Calculated properties

## a-InGaZnO$_4$ with 6.9 surface OH sites per nm², band of the Al-O stretch of OH bonded to Al (mixed with the Al-O stretch of O bonded to Al, Ga and Zn; the higher in wavenumber of 2 such; one mode per cell) at the reacting site after the step O-AlMe(OiPr)* + H2O → O-Al(OH)(OiPr)* + CH4 (earlier: AlMe2(OiPr) monomer binds at O-H and loses Me as CH4), simulation cell of 1.2 nm²
rev-vdW-DF2 results
remark: not checked against measurements; one small patch, and a learned potential made the glass; the product may have lower forms
out-of-plane IR intensity per cell: 110 km/mol

## bare Mo(110), band of the scissor of CH2 bonded to C and two Mo (one mode per cell) at the reacting site after the step Et* → CH2=CH2* + H* (earlier: Et is adsorbed alone), 1.1 nm² cell
PBEsol results
remark: not checked against measurements; the product may have lower forms
out-of-plane IR intensity per cell: 3.0 km/mol

## hydroxylated monoclinic HfO2(-111), with 2.3 terminal OH and 2.3 bridging OH per nm², band of the torsion of OH bonded to Hf (mixed with the motion of the slab's own bonds; one mode per cell) at the reacting site before the step O-H* + MoOCl4 → O-MoOCl3* + HCl, 1.3 nm² cell
PBEsol results
remark: not checked against measurements; other bonds also changed, which the equation doesn't show; less sure, as it couples to atoms that were held; rough, from few k-points
in-plane infrared intensity I$_x$ + I$_y$ per cell: 200 km/mol

## clean Si(111)(2×2) with adatoms, band of the Si-H stretch of SiH bonded to two Cl and Si (one mode per cell) at the reacting site after the step SiH2Cl2(g) → SiHCl2* + H* (at an adatom and the nearest rest atom (bare Si and bare Si)), simulation cell of 1.5 nm²
rev-vdW-DF2 results
remark: not checked against measurements; the product may have lower forms
out-of-plane IR intensity per cell: 26 km/mol

## (0001) surface of β-Si$_3$N$_4$ bearing 6.0 NH$_2$ and 6.0 NH per square nanometer, band of the torsion of NH2 bonded to Hf (2 modes per cell) at the reacting site after the step N-H* + N-Hf(NH2)3* → (N)2Hf(NH2)2* + NH3 (earlier: HfCl4 binds at N-H and loses Cl as HCl, then NH3 replaces the grafted group's Cl with NH2, releasing HCl (three times)), simulation cell of 1.5 nm²
r2SCAN+rVV10 results
remark: not checked against measurements; the product may have lower forms; less sure, as it couples to atoms that were held
out-of-plane IR intensity per cell: 1.3 km/mol

## α-cristobalite SiO2(101) with 4.9 single silanols per nm², band of the C-C stretch of CH3 bonded to C (mixed with the C-C stretch of CH2 bonded to C and Si; one mode per cell) at the reacting site after the step O-H* + Si(nPr)(OMe)3 → O-Si(nPr)(OMe)2* + MeOH, 1.6 nm² cell
PBEsol results
remark: not checked against measurements; the product may have lower forms; rough, from few k-points
in-plane infrared intensity I$_x$ + I$_y$ per cell: 12 km/mol

## clean Cu(111), band of the symmetric Mo-O stretch of O bonded to Cu and Mo (one mode per cell) at the reacting site after the step MoO2Cl2 → MoO2Cl* + Cl*, simulation cell of 0.9 nm²
PBEsol results
remark: not checked against measurements; the product may have lower forms
out-of-plane IR intensity per cell: 3.0 km/mol

## hydroxylated α-Al$_2$O$_3$(0001) surface with 15.3 bridging OH groups per nm², band of the bend of CH bonded to two C and Ru (mixed with the C-C stretch of CH bonded to two C and Ru; the 3rd highest in wavenumber of 5 such; 3 modes per cell) at the reacting site after the step O-H* + Ru(EtCp)2 → O-Ru(EtCp)* + EtCpH, simulation cell of 1.4 nm²
r2SCAN+rVV10 results
remark: not checked against measurements; the product may have lower forms
out-of-plane IR intensity per cell: 5.8 km/mol

## clean Rh(111), band of the rock of CH3 bonded to Al (mixed with the Al-C stretch of CH3 bonded to Al; 2 modes per cell) at the reacting site after the step AlMe3 → AlMe2* + Me*, simulation cell of 1.0 nm²
PBEsol results
remark: not checked against measurements; the product may have lower forms
out-of-plane IR intensity per cell: 1.5 km/mol

## clean Ru(0001), band of the Ru-C stretch of C bonded to O and Ru (one mode per cell) at the reacting site after the step W(CO)6 → W(CO)5* + CO*, simulation cell of 1.0 nm²
PBEsol results
remark: not checked against measurements; the product may have lower forms
out-of-plane IR intensity per cell: 0.0 km/mol

## clean W(110), band of the Mo-Cl stretch of Cl bonded to Mo and W (mixed with the Mo-Cl stretch of Cl bonded to Mo and two W; one mode per cell) at the reacting site before the step MoCl3* → MoCl2* + Cl* (earlier: MoCl5 dissociates at its bond to Cl, then the fragment gives Cl to the face), simulation cell of 1.1 nm²
r2SCAN+rVV10 results
remark: not checked against measurements; one Cl had left the Mo atom beforehand, which the equation doesn't show
out-of-plane IR intensity per cell: 0.5 km/mol

## clean Ir(111), band of the bend of CH bonded to two C and Ir (mixed with the C-C stretch of CH bonded to two C and Ir; the 3rd highest in wavenumber of 5 such; 2 modes per cell) at the reacting site before the step C5H5* + H* → CpH (earlier: CpH dissociates at a bond to H), simulation cell of 1.0 nm²
PBEsol results
remark: not checked against measurements
out-of-plane IR intensity per cell: 0.2 km/mol